Formula & Symmetry & System & Functional & Remark & Result \\
\hline
Nb2PtAl3 & Cmmm & under biaxial strain of -1% in the (001) plane & DFT (r2SCAN) & - & cell parameter a 3.599 Å; unit cell dimension b 12.14 Å; c 4.319 Å; crystallographic density Dx 8.126 g/cc; ⟨dNN⟩ 2.683 Å; minimum first-shell distance around Pt 2.663 Å \\
InSn2Sb & R3m & - & DFT (r2SCAN) & - & calculated band gap 0.00 eV \\
Mg6CuGa & I4/mmm & - & HSEsol & - & calculated band gap 0.00 eV \\
CaTl2I4 & C2/m & -3.6% uniaxial deformation along [010], cell otherwise fixed & optB88-vdW & doubtful: it relaxed to a cell whose proportions differ from the given one's by over 8% & E_strained − E_unstrained 5.902 meV/atom; uniaxial stress (+ tensile, − compressive) -1.371 GPa \\
Li2Au2TiS4 & I-42m & - & DFT (r2SCAN) & - & direction-averaged hole mass mh (harmonic mean) 0.583 m₀; largest normal-mode wavenumber at the simulation cell's Brillouin-zone center 409.9 1/cm \\
ZrVAs2 & P63mc & - & DFT (r2SCAN) & not the ground state & crystallographic density Dx 6.394 g/cc; ⟨dNN⟩ 2.614 Å; cell parameter a 3.822 Å; c 11.99 Å; mean distance between the vanadium site and the 6 closest atoms 2.601 Å \\
layered perovskite Sr2VO4 & - & under biaxial strain of +3% in the (001) plane & DFT (PBEsol) & - & D(E) averaged from about 0.2 eV below to about 0.2 eV above EF 0.438 states/eV per atom; spin polarization near the Fermi level 84.88 %; largest local spin magnetic moment μ_spin 0.639 Bohr magnetons; E_strained − E_unstrained 18.50 meV/atom; mean biaxial stress (tension positive) 6.675 GPa \\
La4Ru4Si3Ge & I4mm & external pressure of 1.5 GPa & rev-vdW-DF2 & - & D(E) averaged from about 0.4 eV below to about 0.4 eV above EF 0.679 states/eV per atom \\